Simulation summary

Q: What does r²SCAN give for orthorhombic Al5Pd3Y2 (space group Ibam)?
A: The interband imaginary permittivity ε″ at 3 eV is 13 and the interband imaginary permittivity ε″ at 5 eV is 8.6.

Task: estimate the r²SCAN result for La2Ir4SnSi3 (space group P-4m2).
Answer: interband imaginary permittivity ε″ at 3 eV 11 and interband imaginary permittivity ε″ at 5 eV 9.4